* Al (aluminum) [Fm-3m], (111) cleavage through a layer of interstitial H, 1 H per 9 primitive in-plane unit cells (planar density 1.61 × 10¹⁴ cm⁻²), electrically neutral cell, fracture plane between layers initially 2.30 Å apart: r2SCAN cleavage stress σ at an opening of 0.25 Å (unrelaxed) 10.3 GPa, cleavage stress σ at an opening of 0.45 Å (unrelaxed) 12.6 GPa, cleavage stress σ at an opening of 0.65 Å (unrelaxed) 11.8 GPa, cleavage stress σ at an opening of 0.9 Å (unrelaxed) 9.46 GPa, cleavage stress σ at an opening of 1.4 Å (unrelaxed) 5.40 GPa, cleavage stress σ at an opening of 2.2 Å (unrelaxed) 2.33 GPa
* Cu (copper) [Fm-3m], (111) cleavage through a layer of substitutional Al on Cu sites, 1 Al per 4 primitive in-plane unit cells (planar density 4.52 × 10¹⁴ cm⁻²), electrically neutral cell, fracture plane between layers initially 2.06 Å apart: r2SCAN cleavage stress σ at an opening of 0.25 Å (unrelaxed) 18.4 GPa, cleavage stress σ at an opening of 0.45 Å (unrelaxed) 21.7 GPa, cleavage stress σ at an opening of 0.65 Å (unrelaxed) 20.6 GPa, cleavage stress σ at an opening of 0.9 Å (unrelaxed) 17.0 GPa, cleavage stress σ at an opening of 1.4 Å (unrelaxed) 9.99 GPa, cleavage stress σ at an opening of 2.2 Å (unrelaxed) 3.40 GPa
* Co (cobalt) [P6<sub>3</sub>/mmc], (0001) cleavage through a layer of substitutional Ag on Co sites, 1 Ag per 4 primitive in-plane unit cells (planar density 4.78 × 10¹⁴ cm⁻²), electrically neutral cell, fracture plane between layers initially 1.98 Å apart: PBEsol cleavage stress σ at an opening of 0.25 Å (unrelaxed) 26.0 GPa, cleavage stress σ at an opening of 0.45 Å (unrelaxed) 31.8 GPa, cleavage stress σ at an opening of 0.54 Å (unrelaxed) 32.2 GPa, cleavage stress σ at an opening of 0.65 Å (unrelaxed) 31.7 GPa, cleavage stress σ at an opening of 0.9 Å (unrelaxed) 26.9 GPa, cleavage stress σ at an opening of 1.4 Å (unrelaxed) 15.7 GPa
* WSi<sub>2</sub> (tungsten disilicide) [I4/mmm], cleavage along the (103) plane, C11b structure, cleaved between layers 2.00 Å apart, both surfaces terminated by W and Si: r2SCAN cleavage stress σ at an opening of 1.05 Å (unrelaxed) 30.1 GPa, cleavage stress σ at an opening of 1.4 Å (unrelaxed) 15.3 GPa, cleavage stress σ at an opening of 1.9 Å (unrelaxed) 5.49 GPa, cleavage stress σ at an opening of 2.6 Å (unrelaxed) 1.96 GPa, cleavage stress σ at an opening of 3.6 Å (unrelaxed) 0.59 GPa